r2SCAN+rVV10 gives wurtzite-structure AlN containing 25 at.% calcium and 12.5 at.% tantalum relative to total cations (stress-free, one Al₃₀Ca₁₂Ta₆N₄₈ SQS, homogeneous ferroelectric reversal along the path through the layered-hexagonal nonpolar reference) (remark: this method missed its lab check; real films switch at far lower fields) a forward-switching intrinsic E_c, from the steepest gradient of the energy–polarization path of 19.8 MV/cm and an ideal coercive field from the steepest point of the switching energy profile, backward of 17.4 MV/cm.
binary-encounter-Bethe (BEB) theory on Hartree-Fock orbitals with an ωB97M-V threshold predicts that gaseous FeF(CO) (name: carbonylfluoroiron) (remark: not checked against measurements; its ionization threshold is unsure; Hartree-Fock's electronic state may differ from DFT's) has a peak electron-impact total ionization cross section (TICS) of 6.45 Å² and an electron ionization (EI) cross-section peak energy of 108 eV.
optB86b-vdW gives a van der Waals stack of 7 MoS₂ sheets in the order AbA, BcB, CaC, AbA, BcB, CaC, AbA (anion positions in capital letters, lowest atomic plane first) (remark: not checked against measurements) a calculated VBM–CBM gap of 0.81 eV.
r2SCAN+rVV10 gives the band of the rock of CH3 bonded to Si (mixed with the antisymmetric Si-C stretch of CH3 bonded to Si; motion of the slab's own bonds; the 3rd highest in wavenumber of 3 such; 12 modes per cell) on SiO₂(101) (α-cristobalite) terminated by 2.4 OH and 2.4 trimethylsilyloxy groups per nm² (in-plane cell area of 1.6 nm²) (remark: one of several forms of this termination; less sure, as it couples to atoms that were held) a band composition (share of the assigned motion) of 48 %.
RPBE on rescaled r2SCAN geometries predicts that an unsupported 1.09-nm-thick nanosheet with (110) faces, made of iridium in Fm3̄m (8-atomic-layer-thick film) (remark: a lower magnetic state may have been missed; functionals differ widely on its moments) has a density of states at the Fermi level of 1.62 states/(eV atom).
scalar-relativistic r2SCAN gives the palladium–rhenium neutral-atom pair in isolation (lowest-lying state found, central collision (b = 0), energy in the centre-of-mass frame) (remark: not checked against measurements; lacks spin-orbit coupling, which matters here) a minimum internuclear distance at a collision energy of 1 eV of 1.861 Å, a minimum internuclear distance at a collision energy of 3 eV of 1.784 Å, a minimum internuclear distance at a collision energy of 10 eV of 1.629 Å, a minimum internuclear distance at a collision energy of 30 eV of 1.423 Å and a minimum internuclear distance at a collision energy of 100 eV of 1.180 Å.
HSE06 ΔSCF on r2SCAN geometries predicts that a metal with a share of the trapped electrons at an O vacancy holding one H (charge -1; with two electrons trapped on metals) in a-InGaZnO (In:Ga:Zn = 2:1:1) (remark: not checked against measurements; a learned potential made the glass; some sites may ionize in a larger cell; some sites aren't minima in HSE06; some sites include a lasting rearrangement of the glass; most sites are probably less stable than at charge +1) has a Ga 2p binding energy shift scatter (1σ, 7 sites where the selected atom is Ga) of 0.40 eV.
optB86b-vdW gives a stack of α-In2Se3-type Ga2Se3 (fourfold side down), α-In2Se3-type Ga2Se3 (fourfold side up) and α-In2Se3-type Ga2Se3 (fourfold side up) (bottom to top) in AbBcA BaCcB CbAaC stacking (anion positions in capital letters, lowest atomic plane first) (remark: not checked against measurements; rough, as the gap is nearly or fully closed) a mean on-site electrostatic potential of layer 2 with respect to that of layer 1 (layers labeled from the bottom) of -1.8 mV and a mean on-site electrostatic potential of layer 3 with respect to that of layer 2 (layers labeled from the bottom) of 894.9 mV.
r2SCAN predicts that a Zn atom (bonded to 4 O; 2.76 Å from the defect) at an O vacancy (charge +2; the missing O was bonded to 2 In and 1 Zn; nearest metals In at 2.3 Å, Zn at 2.3 Å, In at 2.7 Å, Zn at 2.8 Å and Zn at 2.9 Å) in amorphous In-Zn oxide (In:Zn = 1:3) (remark: such values missed their lab check; a learned potential made the glass) has a C_Q(⁶⁷Zn) of 17.9 MHz and an EFG asymmetry parameter η of 0.44.
rev-vdW-DF2 gives Al(CH₃CH(CH₃)O)Cl₂ bound to the Al termination of γ-TiAl(110) (remark: this method missed its lab check on binding energies) a harmonic ΔG_ads at 200 °C, 10 Pa of -1.17 eV, a harmonic ΔG_ads at 300 °C, 10 Pa of -0.88 eV and a harmonic ΔG_ads at 400 °C, 10 Pa of -0.60 eV.
LAK on r2SCAN geometries gives an In atom (bonded to 4 O; 3.67 Å from the defect) at an O vacancy (charge 0; the missing O was bonded to 1 In, 1 Ga and 2 Zn; nearest metals In at 1.4 Å, Zn at 1.8 Å, Zn at 2.6 Å, Ga at 3.0 Å and Ga at 3.6 Å) in amorphous In-Ga-Zn oxide (In:Ga:Zn = 3:1:2) (remark: such values missed their lab check, which had only other elements; a learned potential made the glass) a ¹¹⁵In quadrupolar coupling constant C_Q of 261 MHz.
r2SCAN-D4//PBE0-D3(BJ) gives the gas-phase reaction Si(NiPr2)(OMe)3 → Si(NHiPr)(OMe)3 + propene (remark: not checked against measurements) a molar enthalpy of reaction, Δ_rH_m, at 298 K of 61.3 kJ mol⁻¹.